When an interstitial O at the 180° domain wall on (010) in polar orthorhombic (Pca21) Hf0.5Zr0.5O2 (with the tetragonal pattern reversed and the polar layers in register, which is locally Pbca, cations ordered in planes that alternate along c, charge -2, defect at (0, 0, 0.5) of the non-polar parent's cell, one defect per 53 Å² of wall, wall moving with oxygen crossing the cation plane) is calculated with HSE06 on r2SCAN+rVV10 geometries (remark: not checked against measurements), the energy barrier for moving the defect-free domain wall over the same wall area is 0.849 eV.
We ran r2SCAN on layered hexagonal GaN doped with 25 cat% Y, held flat (stress-free, one quasi-random Ga36Y12N48 cell) (remark: not checked against measurements) and found that its a is 3.480 Å and its unit-cell parameter c is 4.807 Å.
We ran r2SCAN-D4//ωB97X-D3(BJ) on gaseous Sb(NMe2) (name: (dimethylamido)antimony) (remark: not checked against measurements; a ground state's spin is unsure) and found that its ionization energy without geometry relaxation is 6.88 eV, its adiabatic ionization energy (AIE) is 6.83 eV, its vertical first electron affinity is 0.88 eV and its adiabatic electron affinity (EA_a) is 1.00 eV.
We ran PBE0-D3(BJ)//ωB97X-D3(BJ) on the reactant complex of the gas-phase abstraction Ru(cymene)(tmm) + OH → Ru(cyclo[C(CH(CH2)(CH3))CHCHC(CH3)CHCH])(tmm) + H2O (doublet; cymene: p-cymene, tmm: trimethylenemethane) (remark: not checked against measurements) and found that its ΔH_298 with respect to the isolated reactants is -122.2 kJ/mol.
When tungsten incorporated on the indium sublattice (W_In) in indium monophosphide (charge +1, 2 unpaired electrons, no free-carrier scattering, 1e20 defects/cm³) is calculated with r2SCAN + T-matrix and Boltzmann transport (remark: this method missed its lab check on dopants that give free carriers; the defect's scattering is probably a little low; leaves out scattering by the defect's spin or reorientation), the phonon thermal conductivity kph at 300 K for a Casimir length of 20 nm is 4.15 W/mK, the phonon thermal conductivity kph at 300 K for a Casimir length of 100 nm is 10.0 W/mK and the phonon thermal conductivity kph at 300 K for a Casimir length of 1000 nm is 21.7 W/mK.
When an O atom (bonded to 2 Ga and 1 Zn; 2.23 Å from the defect) at interstitial H (charge +1; as a hydroxyl; nearest metals Zn at 2.5 Å, Zn at 2.5 Å, Zn at 2.5 Å, Zn at 2.9 Å and Ga at 2.9 Å) in amorphous gallium zinc oxide with an atomic Ga:Zn ratio of 1:2 is calculated with r2SCAN (remark: not checked against measurements; a learned potential made the glass; without the cell's charged background, about 0.2 eV higher per unit of positive charge; with the core hole its sign may differ), the O 1s XPS binding energy shift (initial-state approximation) referenced to the mean of all O sites in the defect-free film is 0.73 eV and the initial-state O 1s core-level binding energy shift relative to the same atom in the defect-free structure is 0.20 eV.
We ran r2SCAN+rVV10 on rutile TiO2 with 2 Ti replaced by Ga and 1 oxygen vacancy in a supercell of 8 formula units (lowest arrangement found, (001) film at -2% biaxial strain, space group Cm, the ideal rutile cell's axes a ≤ b) (remark: not checked against measurements) and found that its lattice constant a is 4.490 Å, its cell length b is 4.490 Å, its c-axis length is 3.018 Å, its V/Z is 30.40 Å3 and its maximum deviation of the cell angles from 90° is 1.8 degrees.
We ran a collision-limit estimate on ωB97M(2)//PBE0-D3(BJ) on the gas-phase reaction AlCl2(acac) → AlCl2 + acac (acac: acetylacetonato) (remark: not checked against measurements) and found that its maximum possible log10 k∞ at 200 °C, k∞ in s⁻¹ is -43.5, its maximum possible log10 k∞ at 300 °C, k∞ in s⁻¹ is -32.3 and its maximum possible log10 k∞ at 400 °C, k∞ in s⁻¹ is -24.4.
When an aluminum monovacancy paired with magnesium incorporated on the aluminum sublattice (V_Al–Mg_Al) in sapphire (aluminum(III) oxide) (charge -1, spin 1/2, about C1 symmetry, nucleus: Al with 6 O at 1.82 to 1.99 Å, 1.92 Å from the atom with the most spin) is calculated with r2SCAN on HSE06 geometries (remark: the ground state is unsure; the isotropic part lacks core polarization), the ²⁷Al isotropic hyperfine coupling constant is -20.6 MHz and the b(²⁷Al) = (A∥ − A_iso)/2 is 0.90 MHz.
We ran rev-vdW-DF2 on CH3F adsorbed on Al-terminated θ-CuAl2(001) (remark: this method missed its lab check) and found that its chemisorption or physisorption energy (negative if bound) is -0.24 eV and its formation energy (gas-phase references: CH4, HF, H2) is 0.88 eV.
We ran RPBE ΔSCF on r2SCAN+rVV10 geometries on a Cl atom (bonded to 2 Al; one of 2 alike) of gaseous aluminium trichloride dimer (Al2Cl6) (isolated molecule) (remark: its lab check passed, but lacked some of these elements) and found that its Cl 2p3/2 core-electron binding energy (CEBE) relative to vacuum after calibration to a single measured line is 207.35 eV and its Cl 2p3/2 core-electron binding energy shift (ΔCEBE) relative to Cl bound to H in an isolated HCl molecule is -0.04 eV.
When Sc/V co-substituted Pca2₁ ZrO2 (Sc on 9.38% of cation sites, V on 9.38% of cation sites) (stress-free, one quasi-random Zr26Sc3V3O64 cell) is calculated with PBEsol (remark: not checked against measurements), the a is 5.277 Å, the b-axis length is 5.014 Å and the unit-cell parameter c is 5.058 Å.
When an intermediate of the gas-phase ligand exchange SiBr4 + AlH3 → SiHBr3 + AlH2Br (singlet, with both the old and the new bonds) is calculated with PBE0-D3(BJ)//ωB97X-D3(BJ) (remark: not checked against measurements), the ΔH_298 with respect to the isolated reactants is -12.6 kJ/mol.
We ran LDA on wurtzite AlN with Mg on 25% of the cation sites and V on 12.5% of the cation sites (stress-free, one quasi-random Al30Mg12V6N48 cell, single domain) (remark: not checked against measurements; the gap is narrow, which makes responses unsure) and found that its elastic stiffness coefficient c11 (Voigt notation) is 310 GPa, its elastic stiffness coefficient c12 (Voigt notation) is 133 GPa, its elastic stiffness coefficient c13 (Voigt notation) is 118 GPa, its elastic stiffness coefficient c33 (Voigt notation) is 233 GPa and its elastic stiffness coefficient c44 (Voigt notation) is 89 GPa.
We ran scalar-relativistic r2SCAN on an isolated neutral S–Ca atom pair (lowest electronic state found, spin-unrestricted) and found that its N↑ − N↓ at 1.1 Å separation is 2, its N↑ − N↓ at 1.2 Å separation is 0.00, its N↑ − N↓ at 1.3 Å separation is 2, its N↑ − N↓ at 1.4 Å separation is 2, its N↑ − N↓ at 1.5 Å separation is 0.00 and its N↑ − N↓ at 1.6 Å separation is 0.00.
When rock-salt Al0.75Sc0.25N with 18.8% Zr substitution and 6.25% compensating cation vacancies (both per cation site) (stress-free, one quasi-random Al24Sc12Zr9N48 cell) is calculated with HSE06 on r2SCAN+rVV10 geometries (remark: this method missed its lab check), the theoretical band gap (counting any defect levels) is 1.61 eV.